Calculated properties

| Compound | Symmetry | System | Theory | Remark | Result |
|---|---|---|---|---|---|
| Fr8ZrTiTe8 | Amm2 | - | PET-MAD-S 1.6 (machine-learned potential) | - | formation energy from the elements -1.17 eV per atom |
| AgInTe2 | P3m1 | +0.8% biaxial strain in the (0001) plane | MACE-MPA-0 (machine-learned potential) | - | strain-induced change in total energy 0.842 meV atom⁻¹; avg. in-plane stress (+ = tension) 0.474 GPa |
| Pt₃Co₃Mo₄ | P3m1 | - | EAM (force field) | - | average volume per atom 14.3 Å3/atom |
| InSb₃S₂Se₂Te₂ | Cm | - | r2SCAN+D3(BJ) | - | formation energy from the elements -0.35 eV per atom |
| Re2MoTe6 | P-6m2 | - | r2SCAN+rVV10 | - | formation energy from the elements 0.03 eV per atom |
| ordered Sn₀.₁Ge₀.₁Si₀.₈ | Imm2 | - | PBEsol | - | average volume per atom 21.5 Å3/atom |
| Ga₂ScSb₃As₆ | P3m1 | - | r2SCAN-L | doubtful: it includes the strain energy of another functional's geometry | formation energy from the elements -0.16 eV per atom |
| Co₈Mo₃Ti | P3m1 | - | PET-OMat-S (machine-learned potential) | - | lowest Γ-point phonon frequency excluding acoustic modes (imaginary reported as negative) 33.15 cm-1 |
| AuPd₂Te₆ | P3̄1m | -2.4% biaxial strain in the (0001) plane | PBEsol | - | strain-induced change in total energy 10.56 meV atom⁻¹; avg. in-plane stress (+ = tension) -2.897 GPa |
| B3 BeSe | - | -1% biaxial strain in the (111) plane | GLLB-SC | - | conduction-band effective mass 0.35 m_0 |
| TiOF₂ | C2/c | - | PET-OMat-S (machine-learned potential) | doubtful | average volume per atom 14.1 Å3/atom |
| MoCo2PtSi5 | Cm | - | BEEF-vdW | - | electronic DOS in a window of about ±0.2 eV centered on the Fermi energy 0.168 states/eV per atom |
| ordered Nb₂MoSi₁.₅Ge₀.₅ | Immm | - | r2SCAN+D3(BJ) | - | average volume per atom 15.3 Å3/atom |
| Hg₆S₅Se | C222 | - | Stillinger-Weber (force field) | - | lowest Γ-point phonon frequency excluding acoustic modes (imaginary reported as negative) 60.74 cm-1 |
| Pb₂Cu₂YBa | P3̄m1 | - | AM05 | - | formation energy from the elements -0.35 eV per atom |
| Al₂Cu₂GeO₆ | C2/m | - | HSE06 | - | computed direct band gap 3.071 eV |
| In₂PdNi₅ | I4/mmm | - | PBEsol+SOC | - | electronic DOS in a window of about ±0.2 eV centered on the Fermi energy 1.022 states/eV per atom; largest on-site spin moment 0.297 μB; maximum absolute site-resolved orbital moment m_orb 0.024 μB |
| CdAuLaCa | F4̄3m | - | SCAN+rVV10 | - | formation energy from the elements -0.70 eV per atom |
| MoNbSi₂C₄ | P3m1 | P3m1 order with 10% unlike pairs | PET-OMat-S (machine-learned potential) | - | energy difference ΔE with respect to the P3m1 arrangement having 40% dissimilar-atom pairs -96.54 meV atom⁻¹ |
| ordered Ca₂IrPtAl₀.₅Ga₀.₅ | C2 | - | PBEsol | - | mean Pt-site bond distance (CN = 3) 2.600 Å |
| Co₃Fe | Pm3̄m | on the lattice of TiCo3 | r2SCAN | - | computed band-gap energy 0.00 eV |
| SnRh₂Np₂ | P4/mbm | +3% uniaxial strain along [001] | r2SCAN | - | computed band-gap energy 0.00 eV |
| C8H7BrO2Ru | P-1 | - | rVV10 | - | computed direct band gap 2.298 eV |
| Zn₄CuAg | C2/m | - | PET-OMAD-S (machine-learned potential) | doubtful: it relaxed to a cell whose proportions differ from the given one's by over 8% | formation energy from the elements -0.07 eV per atom |
| CdIn₆Sr₂ | P3̄m1 | - | WC | - | formation energy from the elements -0.38 eV per atom |
| SnPbTe₂ | P1̄ | C2/m order | r2SCAN+rVV10 | doubtful: it includes the strain energy of another functional's geometry | energy per atom referenced to the Amm2 atomic arrangement 1.930 meV atom⁻¹ |
| MgPbSeTe | Pmn2₁ | - | PET-OMat-S (machine-learned potential) | without LO-TO splitting | highest-frequency Γ mode without LO–TO splitting 276 cm-1 |
| HfTi3Se8 | C2/m | at 0.5 GPa | PBEsol | - | electronic DOS in a window of about ±0.4 eV centered on the Fermi energy 0.301 states/eV per atom |
| CuGe₂As₃ | Cc | at 1 GPa | HSE06 | - | computed direct band gap 0.213 eV |
| AgMn₂Hf₃ | P4/mmm | at 5 GPa | r2SCAN | - | electronic DOS in a window of about ±0.2 eV centered on the Fermi energy 0.610 states/eV per atom |
| BiGd₄SbN₄ | P4/mmm | - | PBEsol | - | compression modulus 45 GPa |
| GaSbO₄ | P2/c | - | SCAN+rVV10 | - | average volume per atom 10.5 Å3/atom |